Relaxed structures from a DFT study of a free-standing (100) film of 6 cation layers cut from polar orthorhombic (Pca21) Hf0.5Zr0.5O2; polar axis c, Hf and Zr in alternate planes, 1×2 cell, bare, doped with 1 Ta for Hf and 1 N for O per 51 Å² cell

They can include metastable forms, forms that only their symmetry keeps from distorting, and reference structures, such as a clean host or a free molecule. Many lattices were held, and may come from another functional. Learned potentials proposed many of the starting structures, and made any amorphous part.

A film (11 Hf, 1 N, 47 O, 1 Ta and 12 Zr atoms), relaxed in r2SCAN+rVV10:
72
Lattice="5.0387 0 0 0 10.1229 0 0 0 29.3" pbc="T T F"
O 2.482 2.366 6.998
O 2.48 7.424 7.007
O 5.024 0.019 7.157
O 5.024 5.081 7.165
Zr 1.282 3.672 7.898
Zr 1.278 8.734 7.898
Hf 3.724 1.195 8.114
Hf 3.724 6.256 8.122
O 4.829 2.736 8.783
O 4.826 7.801 8.785
O 2.406 4.93 9.043
O 2.406 9.992 9.036
O 2.42 2.392 9.598
O 2.42 7.452 9.611
O 4.799 0.29 9.882
O 4.799 5.354 9.892
Zr 3.726 3.675 10.527
Zr 3.728 8.738 10.528
Hf 1.326 1.151 10.814
Hf 1.326 6.211 10.827
O 0.311 2.864 11.413
O 0.307 7.923 11.416
O 2.673 4.941 11.818
O 2.669 10.003 11.808
O 2.683 2.399 12.176
O 2.675 7.456 12.201
O 0.29 0.358 12.551
O 0.291 5.425 12.568
Zr 1.332 3.662 13.168
Zr 1.321 8.721 13.17
Hf 3.695 1.128 13.464
Hf 3.698 6.191 13.489
O 4.719 2.878 14.04
O 4.707 7.948 14.045
O 2.355 4.932 14.505
O 2.349 9.995 14.481
O 2.354 2.385 14.784
O 2.348 7.443 14.836
O 4.732 0.356 15.194
O 4.745 5.426 15.217
Zr 3.718 3.651 15.805
Zr 3.708 8.717 15.808
Hf 1.339 1.118 16.089
Hf 1.347 6.159 16.149
O 0.335 2.872 16.678
O 0.301 7.913 16.698
O 2.706 4.917 17.14
O 2.67 9.984 17.099
O 2.692 2.362 17.421
O 2.661 7.429 17.533
O 0.291 0.337 17.82
O 0.304 5.382 17.866
Zr 1.282 8.737 18.448
Zr 1.338 3.607 18.483
Hf 3.671 1.12 18.732
Hf 3.72 6.144 18.772
O 4.743 2.789 19.339
O 4.8 7.808 19.406
O 2.385 4.912 19.721
O 2.468 9.876 19.685
N 2.369 2.298 20.195
O 2.472 7.372 20.349
O 4.922 0.134 20.409
O 4.804 5.199 20.503
Ta 1.329 1.088 21.244
Zr 3.707 3.605 21.167
Zr 3.799 8.708 21.178
Hf 1.32 6.07 21.343
O 0.129 2.338 22.059
O 0.072 7.548 22.102
O 2.483 10.105 22.241
O 2.469 4.783 22.302

A film (11 Hf, 1 N, 47 O, 1 Ta and 12 Zr atoms), relaxed in r2SCAN+rVV10:
72
Lattice="5.0387 0 0 0 10.1229 0 0 0 29.3" pbc="T T F"
O 2.474 2.378 6.997
O 2.474 7.441 7.005
O 5.016 0.033 7.16
O 5.017 5.097 7.161
Zr 1.274 3.687 7.895
Zr 1.272 8.749 7.899
Hf 3.715 1.21 8.114
Hf 3.718 6.271 8.119
O 4.819 2.753 8.778
O 4.819 7.816 8.785
O 2.4 4.945 9.038
O 2.398 10.008 9.04
O 2.412 2.406 9.597
O 2.413 7.468 9.608
O 4.791 0.306 9.885
O 4.792 5.368 9.887
Zr 3.721 3.688 10.524
Zr 3.721 8.751 10.528
Hf 1.322 1.163 10.815
Hf 1.32 6.224 10.823
O 0.308 2.878 11.407
O 0.301 7.937 11.417
O 2.666 4.954 11.811
O 2.665 10.015 11.813
O 2.679 2.41 12.175
O 2.67 7.47 12.196
O 0.288 0.374 12.557
O 0.286 5.437 12.561
Zr 1.328 3.673 13.164
Zr 1.317 8.733 13.17
Hf 3.688 1.139 13.467
Hf 3.694 6.203 13.482
O 4.711 2.892 14.03
O 4.703 7.961 14.046
O 2.351 4.944 14.492
O 2.342 10.006 14.492
O 2.348 2.393 14.783
O 2.344 7.458 14.826
O 4.725 0.375 15.203
O 4.74 5.436 15.205
Zr 3.72 3.655 15.796
Zr 3.701 8.733 15.808
Hf 1.341 1.126 16.101
Hf 1.341 6.172 16.131
O 0.347 2.889 16.663
O 0.292 7.927 16.698
O 2.705 4.93 17.111
O 2.672 9.991 17.126
O 2.702 2.364 17.422
O 2.651 7.445 17.515
O 0.288 0.358 17.837
O 0.312 5.395 17.848
Zr 1.355 3.621 18.457
Zr 1.274 8.746 18.457
Hf 3.727 6.174 18.731
Hf 3.664 1.115 18.77
O 4.727 2.837 19.302
O 4.806 7.804 19.398
O 2.42 4.923 19.672
O 2.399 9.92 19.728
N 2.405 2.368 20.215
O 2.459 7.363 20.331
O 4.845 0.157 20.448
O 4.815 5.164 20.47
Ta 3.71 3.593 21.039
Zr 3.779 8.711 21.21
Hf 1.357 1.037 21.312
Zr 1.323 6.05 21.346
O 4.932 2.523 21.981
O 0.073 7.482 22.107
O 2.585 4.668 22.209
O 2.538 9.922 22.303

A film (11 Hf, 1 N, 47 O, 1 Ta and 12 Zr atoms), relaxed in r2SCAN+rVV10:
72
Lattice="5.0387 0 0 0 10.1229 0 0 0 29.3" pbc="T T F"
O 2.479 2.405 7.009
O 2.478 7.468 7.021
O 5.02 0.056 7.164
O 5.02 5.12 7.172
Zr 1.28 3.714 7.907
Zr 1.275 8.778 7.911
Hf 3.723 1.235 8.122
Hf 3.723 6.296 8.132
O 4.83 2.774 8.79
O 4.83 7.836 8.798
O 2.405 10.035 9.05
O 2.405 4.972 9.051
O 2.424 2.433 9.608
O 2.424 7.493 9.628
O 4.804 0.322 9.885
O 4.801 5.388 9.896
Zr 3.731 3.712 10.538
Zr 3.735 8.775 10.541
Hf 1.334 1.183 10.818
Hf 1.327 6.245 10.834
O 0.31 2.889 11.42
O 0.305 7.951 11.433
O 2.67 4.975 11.821
O 2.674 10.038 11.817
O 2.682 2.431 12.188
O 2.674 7.491 12.22
O 0.292 0.382 12.548
O 0.284 5.446 12.567
Zr 1.331 3.694 13.175
Zr 1.321 8.755 13.184
Hf 3.706 1.159 13.469
Hf 3.699 6.218 13.496
O 4.721 2.906 14.047
O 4.729 7.953 14.07
O 2.352 4.966 14.5
O 2.363 10.028 14.488
O 2.363 2.418 14.803
O 2.358 7.479 14.859
O 4.758 0.363 15.175
O 4.743 5.441 15.219
Zr 3.714 3.681 15.814
Zr 3.724 8.745 15.831
Hf 1.368 1.121 16.089
Hf 1.331 6.212 16.153
O 0.306 2.847 16.679
O 0.276 7.916 16.754
O 2.663 4.937 17.123
O 2.692 10 17.114
O 2.671 2.378 17.478
O 2.626 7.443 17.575
O 0.293 0.31 17.755
O 0.254 5.344 17.838
Zr 1.288 3.641 18.439
Zr 1.25 8.77 18.553
Hf 3.754 1.078 18.725
Hf 3.676 6.136 18.764
O 4.758 2.767 19.363
O 4.846 7.673 19.445
O 2.403 4.843 19.717
O 2.52 9.923 19.69
O 2.393 2.281 20.232
O 2.471 7.361 20.316
N 5.006 0.04 20.363
O 4.829 5.148 20.514
Zr 3.743 3.612 21.191
Zr 3.853 8.687 21.185
Ta 1.308 1.007 21.255
Hf 1.323 6.081 21.34
O 0.14 2.337 22.048
O 0.087 7.481 22.146
O 2.498 4.779 22.291
O 2.417 10.003 22.257

A film (11 Hf, 1 N, 47 O, 1 Ta and 12 Zr atoms), relaxed in r2SCAN+rVV10:
72
Lattice="5.0387 0 0 0 10.1229 0 0 0 29.5" pbc="T T F"
O 4.887 0.959 7.02
O 4.887 6.022 7.023
O 2.369 3.281 7.236
O 2.368 8.341 7.237
Zr 1.134 4.778 7.898
Zr 1.133 9.839 7.896
Hf 3.684 2.11 8.177
Hf 3.683 7.171 8.179
O 4.925 3.561 8.766
O 4.925 8.623 8.767
O 2.566 0.584 9.089
O 2.566 5.645 9.091
O 0.066 0.941 9.646
O 0.066 6.002 9.651
O 2.767 2.963 9.99
O 2.766 8.024 9.992
Zr 3.998 4.515 10.553
Zr 3.998 9.578 10.55
Hf 1.488 1.73 10.911
Hf 1.488 6.79 10.915
O 0.259 3.268 11.427
O 0.255 8.326 11.431
O 2.555 0.197 11.873
O 2.555 5.259 11.876
O 0.017 0.613 12.274
O 0.017 5.674 12.285
O 2.346 2.582 12.694
O 2.35 7.644 12.697
Zr 1.094 4.132 13.225
Zr 1.092 9.193 13.22
Hf 3.612 1.318 13.605
Hf 3.607 6.376 13.614
O 4.835 2.877 14.099
O 4.845 7.926 14.11
O 2.533 4.857 14.581
O 2.537 9.918 14.575
O 0.039 0.218 14.931
O 0.034 5.283 14.957
O 2.753 2.181 15.372
O 2.741 7.243 15.38
Zr 3.999 3.726 15.901
Zr 4.006 8.782 15.897
Hf 1.498 0.904 16.275
Hf 1.483 5.983 16.302
O 0.254 2.462 16.779
O 0.226 7.514 16.825
O 2.566 4.466 17.246
O 2.574 9.518 17.239
O 0.041 9.941 17.606
O 0.028 4.867 17.666
O 2.345 1.78 18.041
O 2.347 6.851 18.064
Zr 1.097 3.292 18.584
Zr 1.073 8.388 18.633
Hf 3.658 0.509 18.925
Hf 3.604 5.593 18.954
O 4.787 2.122 19.499
O 4.859 7.082 19.551
O 2.484 4.141 19.882
O 2.537 9.208 19.852
N 0.027 9.545 20.394
O 5.002 4.464 20.477
O 2.613 1.504 20.675
O 2.657 6.58 20.704
Zr 3.88 2.938 21.349
Zr 3.948 8.012 21.333
Ta 1.387 0.271 21.452
Hf 1.421 5.351 21.557
O 0.239 1.63 22.221
O 0.171 6.776 22.282
O 2.447 9.207 22.438
O 2.642 4.067 22.48

A film (11 Hf, 1 N, 47 O, 1 Ta and 12 Zr atoms), relaxed in r2SCAN+rVV10:
72
Lattice="5.0387 0 0 0 10.1229 0 0 0 29.3" pbc="T T F"
O 2.466 2.389 7.004
O 2.463 7.445 6.998
O 5.008 0.042 7.159
O 5.007 5.101 7.16
Zr 1.264 3.695 7.899
Zr 1.264 8.755 7.894
Hf 3.709 1.217 8.117
Hf 3.707 6.278 8.115
O 4.813 2.759 8.785
O 4.808 7.823 8.778
O 2.388 4.955 9.042
O 2.39 10.014 9.033
O 2.406 2.413 9.606
O 2.4 7.477 9.597
O 4.782 0.313 9.884
O 4.782 5.375 9.885
Zr 3.714 3.696 10.527
Zr 3.708 8.758 10.523
Hf 1.308 1.173 10.82
Hf 1.315 6.23 10.815
O 0.295 2.886 11.417
O 0.29 7.94 11.408
O 2.66 4.962 11.813
O 2.649 10.023 11.806
O 2.664 2.419 12.193
O 2.664 7.477 12.178
O 0.268 0.378 12.553
O 0.281 5.444 12.555
Zr 1.317 3.689 13.17
Zr 1.303 8.735 13.158
Hf 3.681 1.145 13.476
Hf 3.688 6.212 13.473
O 4.715 2.893 14.048
O 4.68 7.972 14.038
O 2.348 4.956 14.497
O 2.321 10.017 14.478
O 2.348 2.414 14.818
O 2.315 7.462 14.785
O 4.701 0.381 15.204
O 4.735 5.453 15.203
Zr 3.715 3.69 15.81
Zr 3.662 8.713 15.802
Hf 1.308 1.146 16.079
Hf 1.372 6.19 16.141
O 0.272 2.835 16.706
O 0.32 7.968 16.666
O 2.682 4.916 17.127
O 2.623 10.014 17.076
O 2.632 2.366 17.517
N 2.659 7.486 17.552
O 0.262 0.217 17.804
O 0.265 5.339 17.799
Ta 1.33 8.684 18.312
Zr 1.276 3.658 18.475
Zr 3.68 1.038 18.743
Hf 3.719 6.151 18.768
O 4.835 2.642 19.387
O 0.049 7.724 19.363
O 2.332 9.791 19.63
O 2.453 4.824 19.696
O 2.476 2.223 20.283
O 2.712 7.225 20.419
O 4.788 0.102 20.467
O 4.917 5.102 20.452
Zr 3.804 3.573 21.202
Hf 1.309 0.978 21.318
Hf 1.396 6.026 21.336
Zr 3.841 8.651 21.287
O 0.096 2.387 22.118
O 0.186 7.475 22.124
O 2.538 4.739 22.302
O 2.517 9.851 22.276

A film (11 Hf, 1 N, 47 O, 1 Ta and 12 Zr atoms), relaxed in r2SCAN+rVV10:
72
Lattice="5.0387 0 0 0 10.1229 0 0 0 29.3" pbc="T T F"
O 2.445 2.359 7.007
O 2.447 7.423 7.001
O 4.988 0.015 7.166
O 4.988 5.077 7.16
Zr 1.245 3.669 7.899
Zr 1.247 8.73 7.9
Hf 3.689 1.191 8.123
Hf 3.69 6.254 8.116
O 4.791 2.736 8.787
O 4.792 7.796 8.786
O 2.369 4.93 9.036
O 2.369 9.99 9.042
O 2.381 2.39 9.613
O 2.381 7.453 9.602
O 4.761 0.29 9.893
O 4.761 5.348 9.884
Zr 3.691 3.674 10.53
Zr 3.687 8.736 10.53
Hf 1.286 1.15 10.829
Hf 1.287 6.211 10.816
O 0.264 2.858 11.423
O 0.263 7.917 11.42
O 2.627 4.939 11.804
O 2.625 9.999 11.818
O 2.634 2.393 12.206
O 2.636 7.457 12.182
O 0.241 0.357 12.566
O 0.247 5.413 12.555
Zr 1.28 3.658 13.174
Zr 1.283 8.721 13.171
Hf 3.653 1.123 13.495
Hf 3.655 6.188 13.464
O 4.673 2.877 14.062
O 4.673 7.934 14.052
O 2.312 4.937 14.471
O 2.304 9.991 14.502
O 2.305 2.388 14.839
O 2.303 7.442 14.785
O 4.691 0.361 15.216
O 4.685 5.422 15.212
Zr 3.668 3.664 15.817
Zr 3.671 8.689 15.822
Hf 1.29 1.104 16.128
Hf 1.313 6.196 16.097
O 0.237 2.835 16.745
O 0.32 7.947 16.688
O 2.516 4.845 17.081
O 2.643 9.983 17.117
O 2.597 2.351 17.533
N 2.712 7.374 17.508
O 0.244 0.272 17.831
O 0.091 5.359 17.827
Zr 1.249 3.65 18.491
Zr 1.326 8.685 18.453
Hf 3.684 1.08 18.726
Ta 3.657 6.237 18.709
O 4.778 2.672 19.418
O 4.85 7.633 19.419
O 2.434 4.988 19.611
O 2.389 9.972 19.707
O 2.363 2.399 20.254
O 2.456 7.417 20.262
O 4.833 0.07 20.444
O 4.891 5.099 20.457
Zr 3.742 3.639 21.211
Hf 1.27 1.067 21.3
Hf 1.267 6.151 21.303
Zr 3.714 8.74 21.254
O 5.023 2.409 22.125
O 0.02 7.528 22.127
O 2.459 4.881 22.236
O 2.458 9.95 22.299

A film (11 Hf, 1 N, 47 O, 1 Ta and 12 Zr atoms), relaxed in r2SCAN+rVV10:
72
Lattice="5.0387 0 0 0 10.1229 0 0 0 29.5" pbc="T T F"
O 4.848 0.952 7.022
O 4.845 6.01 7.019
O 2.33 3.271 7.242
O 2.328 8.331 7.238
Zr 1.094 4.772 7.897
Zr 1.095 9.833 7.897
Hf 3.646 2.101 8.181
Hf 3.645 7.162 8.177
O 4.89 3.552 8.768
O 4.886 8.614 8.761
O 2.532 0.572 9.092
O 2.529 5.634 9.093
O 0.035 0.93 9.649
O 0.031 5.992 9.644
O 2.737 2.949 9.998
O 2.735 8.011 9.992
Zr 3.964 9.566 10.55
Zr 3.968 4.503 10.553
Hf 1.458 1.713 10.918
Hf 1.455 6.775 10.91
O 0.229 3.253 11.433
O 0.23 8.319 11.42
O 2.527 0.182 11.875
O 2.524 5.243 11.876
O 5.029 0.601 12.281
O 5.023 5.661 12.27
O 2.326 2.566 12.703
O 2.314 7.624 12.693
Zr 1.07 4.122 13.219
Zr 1.067 9.177 13.214
Hf 3.593 1.311 13.619
Hf 3.578 6.361 13.609
O 4.836 2.854 14.116
O 4.804 7.921 14.088
O 2.519 4.828 14.589
O 2.516 9.896 14.575
O 0.021 0.192 14.946
O 0.019 5.279 14.918
O 2.763 2.144 15.4
O 2.728 7.217 15.38
Zr 4.003 3.734 15.911
Zr 3.979 8.754 15.892
Hf 1.492 0.864 16.265
Hf 1.448 5.932 16.3
O 0.26 2.41 16.781
O 0.244 7.527 16.785
O 2.509 4.383 17.23
O 2.588 9.542 17.259
N 0.02 4.785 17.678
O 0.041 9.939 17.67
O 2.32 1.829 18.046
O 2.338 6.84 18.032
Ta 1.029 3.315 18.468
Zr 1.064 8.339 18.603
Hf 3.604 0.552 18.938
Zr 3.575 5.547 18.961
O 4.852 2.19 19.453
O 4.793 7.141 19.532
O 2.234 4.139 19.816
O 2.441 9.25 19.849
O 4.957 9.578 20.413
O 4.795 4.552 20.578
O 2.686 1.503 20.686
O 2.585 6.587 20.728
Zr 3.842 2.951 21.431
Zr 3.852 8.011 21.366
Hf 1.4 0.291 21.52
Hf 1.319 5.369 21.561
O 0.171 1.746 22.25
O 0.138 6.849 22.3
O 2.526 4.087 22.481
O 2.597 9.178 22.477

A film (11 Hf, 1 N, 47 O, 1 Ta and 12 Zr atoms), relaxed in r2SCAN+rVV10:
72
Lattice="5.0387 0 0 0 10.1229 0 0 0 29.3" pbc="T T F"
O 2.486 2.402 7.028
O 2.456 7.472 7.003
O 4.992 5.105 7.144
O 5.017 0.058 7.152
Zr 1.265 3.722 7.885
Zr 1.261 8.785 7.908
Hf 3.729 1.231 8.133
Hf 3.701 6.296 8.102
O 4.864 2.753 8.805
O 4.82 7.819 8.786
O 2.385 4.969 9.02
O 2.421 10.021 9.039
O 2.409 7.485 9.605
O 2.476 2.407 9.66
O 4.838 0.276 9.868
O 4.778 5.381 9.865
Zr 3.759 3.717 10.548
Zr 3.718 8.765 10.54
Hf 1.317 1.178 10.829
Hf 1.304 6.248 10.795
O 0.303 2.86 11.427
O 0.25 7.888 11.443
O 2.595 4.943 11.776
O 2.7 10.072 11.814
O 2.625 7.483 12.182
O 2.643 2.491 12.294
O 0.293 0.358 12.536
O 0.241 5.29 12.53
Ta 1.368 3.747 13.194
Zr 1.314 8.75 13.197
Hf 3.724 1.147 13.495
Zr 3.654 6.19 13.487
O 4.887 2.909 14.033
O 4.711 7.969 14.045
N 2.271 4.89 14.453
O 2.379 10.011 14.475
O 2.471 2.354 14.844
O 2.345 7.482 14.825
O 4.775 0.374 15.179
O 4.692 5.492 15.227
Zr 3.71 3.717 15.825
Zr 3.729 8.729 15.818
Hf 1.361 1.143 16.125
Hf 1.355 6.168 16.109
O 0.332 2.88 16.681
O 0.326 7.939 16.688
O 2.699 4.938 17.143
O 2.7 10.006 17.107
O 2.672 2.385 17.52
O 2.683 7.441 17.493
O 0.291 0.323 17.819
O 0.289 5.378 17.825
Zr 1.31 3.666 18.485
Zr 1.315 8.724 18.462
Hf 3.721 1.106 18.756
Hf 3.722 6.169 18.759
O 4.812 2.742 19.386
O 4.816 7.81 19.379
O 2.409 4.917 19.707
O 2.403 9.978 19.693
O 2.446 2.352 20.273
O 2.448 7.412 20.259
O 4.842 0.152 20.456
O 4.85 5.207 20.456
Zr 3.765 3.669 21.217
Zr 3.765 8.731 21.208
Hf 1.32 1.066 21.326
Hf 1.325 6.129 21.326
O 0.064 2.476 22.106
O 0.063 7.538 22.099
O 2.508 4.877 22.297
O 2.503 9.931 22.289

A film (11 Hf, 1 N, 47 O, 1 Ta and 12 Zr atoms), relaxed in r2SCAN+rVV10:
72
Lattice="5.0387 0 0 0 10.1229 0 0 0 29.3" pbc="T T F"
O 2.453 2.331 6.999
O 2.481 7.442 7.031
O 5.007 5.072 7.153
O 5.001 10.12 7.164
Zr 1.258 3.657 7.888
Zr 1.265 8.741 7.917
Hf 3.703 1.186 8.119
Hf 3.716 6.245 8.123
O 4.801 2.73 8.777
O 4.856 7.759 8.826
O 2.39 4.919 8.997
O 2.408 9.974 9.058
O 2.401 2.374 9.607
O 2.448 7.429 9.655
O 4.806 0.269 9.88
O 4.778 5.324 9.883
Zr 3.702 3.66 10.538
Zr 3.749 8.739 10.549
Hf 1.319 1.139 10.84
Hf 1.275 6.221 10.802
O 0.274 2.83 11.418
O 0.333 7.935 11.446
O 2.54 4.91 11.747
O 2.659 9.963 11.825
O 2.667 2.377 12.194
O 2.69 7.385 12.28
O 0.278 0.328 12.562
O 0.094 5.402 12.562
Zr 1.343 3.668 13.192
Zr 1.331 8.725 13.216
Hf 3.712 1.143 13.489
Ta 3.665 6.182 13.554
O 4.737 2.863 14.068
O 4.712 7.883 14.056
N 2.388 5 14.443
O 2.369 10.019 14.496
O 2.362 2.392 14.814
O 2.384 7.503 14.845
O 4.774 0.339 15.191
O 4.744 5.494 15.199
Zr 3.694 3.7 15.787
Zr 3.742 8.75 15.854
Hf 1.343 1.144 16.13
Hf 1.392 6.179 16.12
O 0.322 2.892 16.688
O 0.348 7.946 16.688
O 2.721 4.944 17.148
O 2.687 10.014 17.121
O 2.671 2.388 17.501
O 2.699 7.451 17.507
O 0.275 0.32 17.824
O 0.308 5.398 17.825
Zr 1.31 3.675 18.473
Zr 1.318 8.728 18.473
Hf 3.716 1.12 18.763
Hf 3.731 6.166 18.766
O 4.815 2.753 19.388
O 4.82 7.814 19.385
O 2.407 4.921 19.711
O 2.401 9.988 19.7
O 2.449 2.358 20.271
O 2.45 7.42 20.265
O 4.84 0.16 20.462
O 4.848 5.216 20.46
Zr 3.763 3.677 21.221
Zr 3.765 8.738 21.216
Hf 1.32 1.075 21.329
Hf 1.326 6.136 21.328
O 0.065 2.485 22.108
O 0.065 7.545 22.104
O 2.507 4.885 22.301
O 2.501 9.939 22.294

A film (11 Hf, 1 N, 47 O, 1 Ta and 12 Zr atoms), relaxed in r2SCAN+rVV10:
72
Lattice="5.0387 0 0 0 10.1229 0 0 0 29.3" pbc="T T F"
O 2.48 2.356 7.032
O 2.452 7.365 6.998
O 4.999 5.032 7.164
O 5.006 10.107 7.151
Zr 1.263 3.653 7.917
Zr 1.256 8.691 7.886
Hf 3.716 1.156 8.123
Hf 3.701 6.221 8.119
O 4.857 2.669 8.83
O 4.799 7.764 8.778
O 2.39 9.952 8.991
O 2.407 4.885 9.057
O 2.398 7.409 9.606
O 2.448 2.34 9.656
O 4.777 0.234 9.882
O 4.805 5.304 9.88
Zr 3.699 8.695 10.537
Zr 3.747 3.652 10.551
Hf 1.271 1.136 10.801
Hf 1.315 6.177 10.842
O 0.333 2.851 11.449
O 0.271 7.866 11.42
O 2.532 9.943 11.74
O 2.658 4.877 11.824
O 2.665 7.415 12.194
O 2.692 2.299 12.281
O 0.091 0.32 12.563
O 0.277 5.366 12.564
Zr 1.334 3.642 13.216
Zr 1.344 8.71 13.19
Hf 3.713 6.186 13.49
Ta 3.668 1.104 13.559
O 4.714 2.803 14.06
O 4.738 7.906 14.069
N 2.389 10.043 14.442
O 2.369 4.939 14.496
O 2.386 2.424 14.847
O 2.362 7.436 14.814
O 4.746 0.414 15.202
O 4.773 5.384 15.193
Zr 3.695 8.742 15.787
Zr 3.744 3.672 15.856
Hf 1.394 1.1 16.121
Hf 1.344 6.188 16.13
O 0.35 2.867 16.689
O 0.323 7.936 16.689
O 2.688 4.935 17.122
O 2.723 9.988 17.148
O 2.701 2.372 17.509
O 2.673 7.431 17.502
O 0.311 0.32 17.826
O 0.276 5.363 17.825
Zr 1.32 3.649 18.475
Zr 1.312 8.719 18.474
Hf 3.733 1.087 18.766
Hf 3.718 6.164 18.763
O 4.821 2.735 19.386
O 4.816 7.797 19.388
O 2.405 4.907 19.701
O 2.411 9.964 19.712
O 2.452 2.34 20.266
O 2.451 7.401 20.271
O 4.851 0.136 20.461
O 4.843 5.203 20.462
Zr 3.769 3.658 21.216
Zr 3.766 8.72 21.221
Hf 1.329 1.056 21.33
Hf 1.323 6.117 21.33
O 0.068 2.465 22.104
O 0.068 7.528 22.108
O 2.505 4.859 22.295
O 2.511 9.927 22.302

A film (11 Hf, 1 N, 47 O, 1 Ta and 12 Zr atoms), relaxed in r2SCAN+rVV10:
72
Lattice="5.0387 0 0 0 10.1229 0 0 0 29.3" pbc="T T F"
O 2.496 2.437 6.988
O 2.496 7.5 6.983
O 0.002 0.092 7.143
O 5.037 5.152 7.146
Zr 1.294 3.745 7.882
Zr 1.298 8.808 7.881
Hf 3.742 1.269 8.101
Hf 3.736 6.33 8.099
O 4.842 2.812 8.771
O 4.845 7.87 8.766
O 2.419 5.004 9.023
O 2.427 10.065 9.018
O 2.434 2.467 9.592
O 2.436 7.524 9.585
O 4.823 0.359 9.863
O 4.811 5.427 9.87
Zr 3.738 3.756 10.511
Zr 3.755 8.801 10.503
Hf 1.342 1.219 10.803
Hf 1.337 6.284 10.807
O 0.302 2.922 11.408
O 0.342 8.003 11.401
O 2.675 5.014 11.804
O 2.706 10.078 11.78
O 2.681 2.48 12.176
O 2.719 7.527 12.16
O 0.332 0.428 12.54
O 0.294 5.504 12.548
Zr 1.328 3.749 13.159
Zr 1.38 8.77 13.153
Hf 3.736 1.217 13.41
Hf 3.674 6.263 13.498
O 4.764 2.901 14.046
O 4.725 8.034 14.025
O 2.422 10.078 14.428
O 2.355 4.984 14.492
O 2.401 2.443 14.815
N 2.385 7.558 14.893
O 4.765 0.302 15.147
O 4.764 5.425 15.161
Ta 3.705 8.755 15.662
Zr 3.747 3.714 15.81
Zr 1.378 1.108 16.066
Hf 1.337 6.207 16.13
O 0.289 2.801 16.674
O 0.035 7.88 16.694
O 2.726 9.859 17.019
O 2.619 4.881 17.107
O 2.647 2.296 17.511
O 2.397 7.311 17.685
O 0.298 0.302 17.782
O 0.169 5.264 17.797
Zr 1.251 3.605 18.445
Zr 1.176 8.713 18.522
Hf 3.706 1.035 18.736
Hf 3.631 6.084 18.779
O 4.809 2.632 19.396
O 4.764 7.677 19.41
O 2.344 4.805 19.713
O 2.433 9.855 19.66
O 2.445 2.227 20.259
O 2.439 7.283 20.402
O 4.894 10.105 20.378
O 4.79 5.105 20.473
Zr 3.73 3.552 21.222
Zr 3.756 8.615 21.235
Hf 1.3 0.968 21.309
Hf 1.278 5.996 21.374
O 0.025 2.335 22.1
O 0.037 7.423 22.146
O 2.452 4.707 22.317
O 2.507 9.864 22.276

A film (11 Hf, 1 N, 47 O, 1 Ta and 12 Zr atoms), relaxed in r2SCAN+rVV10:
72
Lattice="5.0387 0 0 0 10.1229 0 0 0 29.5" pbc="T T F"
O 4.858 0.935 7.02
O 4.845 5.993 7.028
O 2.327 8.308 7.223
O 2.337 3.258 7.25
Zr 1.095 4.752 7.899
Zr 1.1 9.805 7.893
Hf 3.654 2.077 8.181
Hf 3.639 7.145 8.178
O 4.894 3.532 8.774
O 4.881 8.598 8.762
O 2.532 0.553 9.076
O 2.515 5.623 9.095
O 0.032 0.915 9.648
O 0.005 5.982 9.67
O 2.76 2.911 10.016
O 2.708 8.015 9.972
Zr 3.967 4.474 10.561
Zr 3.955 9.554 10.551
Hf 1.437 1.708 10.921
Hf 1.453 6.771 10.906
O 0.265 3.274 11.434
O 0.197 8.288 11.423
O 2.539 0.221 11.877
O 2.494 5.198 11.859
O 5.032 0.593 12.268
O 0.029 5.591 12.331
O 2.311 7.632 12.653
O 2.255 2.598 12.754
Zr 1.052 9.159 13.225
Ta 1.084 4.138 13.266
Hf 3.587 1.3 13.606
Zr 3.53 6.325 13.625
O 4.86 2.908 14.036
O 4.805 7.921 14.104
N 2.401 4.773 14.544
O 2.503 9.901 14.545
O 0.003 0.225 14.921
O 4.989 5.272 14.937
O 2.813 2.104 15.392
O 2.687 7.25 15.368
Zr 3.935 3.74 15.901
Zr 3.972 8.77 15.892
Hf 1.464 0.902 16.278
Hf 1.454 5.93 16.259
O 0.261 2.484 16.739
O 0.209 7.508 16.774
O 2.542 9.516 17.228
O 2.549 4.454 17.265
O 0.003 4.87 17.642
O 0.007 9.932 17.631
O 2.321 1.777 18.038
O 2.329 6.841 18.021
Zr 1.056 3.292 18.589
Zr 1.06 8.343 18.578
Hf 3.585 0.515 18.94
Hf 3.583 5.586 18.947
O 4.802 2.061 19.491
O 4.813 7.121 19.507
O 2.44 4.151 19.866
O 2.439 9.208 19.854
O 4.972 4.463 20.419
O 4.968 9.529 20.414
O 2.633 1.497 20.688
O 2.632 6.563 20.691
Zr 3.877 2.921 21.364
Zr 3.882 7.982 21.366
Hf 1.398 0.254 21.532
Hf 1.399 5.316 21.537
O 0.168 1.711 22.248
O 0.167 6.772 22.256
O 2.624 4.079 22.48
O 2.622 9.14 22.475
